First-principles data

cubic In2O3, Zr replacing In next to a F interstitial (Zr_In–F_i), charge +1, spin 1/2, on the In site with 6 O at a mean 2.19 Å, about C1 symmetry, nucleus: Zr with 6 O at 2.08 to 2.19 Å and 1 F at 2.09 Å, part of the defect, 2.14 Å from the atom with the most spin; HSE06 (remark: a lower, rearranged state exists; the isotropic part lacks core polarization); axial ⁹¹Zr hyperfine coupling b (A∥ = a + 2b) -0.41 MHz
H-terminated Si0.5Ge0.5(100)-(2×1) (one H per dimer atom) after addition of 4.9 HCl per nm², recoil ejection of Cl from the surface, kick along the outward normal to the Cl atom, which has 1 Cl-Si bond to the surface and is outermost, 1.22 nm² cell at 0 K, one trajectory after a recoil of 4.294 eV, the departing fragment being the kicked atoms with any ligands that hung on them, less any that have broken away; r2SCAN molecular dynamics; kinetic energy of the departing fragment along the normal (at 10.64 fs) 3.69 eV; kinetic energy of the departing fragment along the normal (at 23.37 fs) 2.48 eV; kinetic energy of the departing fragment along the normal (at 38.77 fs) 1.23 eV; kinetic energy of the departing fragment along the normal (at 80.57 fs) 0.05 eV; kinetic energy of the departing fragment along the normal (at 131.17 fs) 0.02 eV
the reaction cyclo[CH2CH2CH2CH2CH2CH2]* → cyclo[CH2CH2CH2CH2CH2CH]* + H* on Ir(100); harmonic transition-state theory on optB88-vdW//rev-vdW-DF2 (remark: the same calculation in rev-vdW-DF2 missed its lab check on barriers); log10 of the forward rate constant in s⁻¹ (200 °C) 8.4; log10 of the forward rate constant in s⁻¹ (300 °C) 9.1; log10 of the forward rate constant in s⁻¹ (400 °C) 9.7; log10 of the backward rate constant in s⁻¹ (300 °C, per site at unit coverages) 6.6; log10 of the reaction probability per collision from the gas (300 °C) 0.0
the reaction H2* → 2 H* on Ru(10-15) precovered with 1.8 dmpd per nm², 1.69 nm² cell, dmpd: 2,4-dimethylpentadienyl; r2SCAN+rVV10//rev-vdW-DF2 (remark: the same calculation in rev-vdW-DF2 missed its lab check on clean surfaces' barriers; an adsorbed state may be short-lived; it may split as it lands; the top lies below the separated reactants or products); activation barrier from the adsorbed reactant -0.01 eV
SiO2(101) (α-cristobalite, 4.9 single silanols/nm²), reaction OH* + EtOH → OEt* + H2O (surface group's replacement), 1.63 nm² cell; transition-state theory on r2SCAN+rVV10 (remark: not checked against measurements); log10 of the rate constant of crossing the barrier in s⁻¹ (from the adsorbed state, 300 °C) 0.0; log10 of the rate constant of crossing the barrier in s⁻¹ (from the adsorbed state, 400 °C) 1.8
amorphous Si3N4 surface bearing 4.3 F nm⁻² and 4.3 NH nm⁻², O atom (in O2; bonded to O) of reacted O3 (split into O (on N) and O2 (on Si)), coverage 0.86 per nm²; PBEsol ΔSCF on r2SCAN+rVV10 geometries (remark: its lab check passed, but had no case like this; one small patch, and a learned potential made the glass; the surface is metastable, as it has a lower form; other products may be lower; less sure, as electrons probably drifted into a level that the hole pulls down); core-level O 1s binding energy (from the vacuum level of the adsorbate-free surface, calibrated to one measured line) 536.78 eV
zinc-blende GaAs, Be replacing Ga next to an As vacancy defect (Be_Ga–v_As), charge 0, Cs symmetry, local vibrational mode: the 3rd highest of 3; r2SCAN; share of the mode's kinetic energy (on the defect's Be) 0.84; share of the mode's kinetic energy (on an As 2.21 Å from the defect's Be, the highest in share of 3 such) 0.03; share of the mode's kinetic energy (on an As 2.21 Å from the defect's Be, the 2nd highest in share of 3 such) 0.03; share of the mode's kinetic energy (on an As 2.21 Å from the defect's Be, the 3rd highest in share of 3 such) 0.03; angle of the motion from a ⟨111⟩ direction (for the defect's Be) 0 degrees
AlGa7As8 (space group F-43m), Zn replacing Al (Zn_Al), an ordered alloy; DD-RSH-CAM (remark: this method missed its lab check); highest stable charge 0.00 e; lowest stable charge -1 e
bare TiO2 anatase (101) surface, C atom (in C8H24N4Ta; bonded to 3 H and N; C-N 1.47 Å; one of 6 alike) of the adsorbed product of the step Ta(NMe2)5 → Ta(NMe2)4* + NMe2*, coverage 0.86 per nm²; PBEsol ΔSCF on r2SCAN+rVV10 geometries (remark: its lab check passed, but had no case like this; the product may have lower forms); core-level C 1s binding energy (from the vacuum level of the adsorbate-free surface, calibrated to one measured line) 290.70 eV
aqueous-phase W–O bond scission in the WO3 cluster model WO2(OH)-OWO2OH by HO2⁻ without O–O cleavage in the anion, 3 further explicit waters, etchant at 1 mol/L, a path on which the metal first binds the new group; r2SCAN-D4/SMD//B3LYP-D4 (remark: this method missed its lab check; includes the metal's uptake of water; the metal may hold too few waters; forms with a further bridge, which can be much lower, were left out); Gibbs energy of the reactant complex relative to the separated reactants (25 °C) -119.7 kJ/mol; Gibbs energy of the first transition state relative to the separated reactants (W-O forms, 25 °C) -99.5 kJ/mol; Gibbs energy of the intermediate relative to the separated reactants (with the bond whole and a new group other than water on the metal, 25 °C) -107.2 kJ/mol; Gibbs energy of the second transition state relative to the separated reactants (W-O breaks, 25 °C) -80.6 kJ/mol
interstitial H in amorphous In-W oxide (In:W = 5:1), charge +1, as a hydroxyl whose O is bonded to In at 2.17 Å, In at 2.25 Å, W at 2.44 Å, with the next O 1.86 Å from H; r2SCAN (remark: a learned potential made the glass; this method's wavenumbers just missed their lab check); harmonic O-H stretch wavenumber 3424 cm-1; O-H bond length 0.981 Å; Bader charge of H 0.62 e
Ta3N5 (space group Cmcm), Mn on Ta's site, on the 8f site with 6 N neighbours at a mean 2.09 Å; HSE06; distance from the Mn atom to its nearest neighbour, N (charge +1) 1.81 Å; displacement of the Mn atom from the lattice site (charge +1) 0.14 Å; distance from the Mn atom to its nearest neighbour, N (charge -1) 1.95 Å; displacement of the Mn atom from the lattice site (charge -1) 0.09 Å; distance from the Mn atom to its nearest neighbour, N (charge -2) 1.95 Å; displacement of the Mn atom from the lattice site (charge -2) 0.17 Å
monoclinic Ga2O3, Mn replacing Ga (Mn_Ga), octahedral Ga site, charge +1, 3 unpaired electrons; r2SCAN; on-site force constant of Mn (softest direction) 24.4 eV/Å²; on-site force constant of Mn (intermediate direction) 28.2 eV/Å²; on-site force constant of Mn (stiffest direction) 29.8 eV/Å²
transfer of one O atom from adsorbed cyclo[CH(O)CHCHCHCHCH] to the Rh(100) surface to leave adsorbed C6H6; harmonic transition-state theory on RPBE//rev-vdW-DF2; log10 of the forward rate constant in s⁻¹ (200 °C) 9.6; log10 of the forward rate constant in s⁻¹ (300 °C) 10.2; log10 of the forward rate constant in s⁻¹ (400 °C) 10.7; log10 of the backward rate constant in s⁻¹ (300 °C, per site at unit coverages) -1.4
Re (space group P6_3/mmc), O interstitial (O_i), under 1 bar each of H2O and H2, if no compound forms; r2SCAN (remark: this method missed its lab check on heats of solution); log10 of the solubility in O atoms per host atom (100 °C) -34.0; log10 of the solubility in O atoms per host atom (400 °C) -19.8; log10 of the solubility in O atoms per host atom (800 °C) -13.2
decomposition of surface-bound MoO2I2 to surface-bound MoOI2 and O on Mo(321) with 5.4 coadsorbed Si atoms per nm², 1.11 nm² cell; optB88-vdW//rev-vdW-DF2 (remark: the same calculation in rev-vdW-DF2 missed its lab check on clean surfaces' barriers); energy of the transition state relative to the gas-phase reactant -4.10 eV; energy of the transition state less that on the clean surface, both relative to the gas 2.64 eV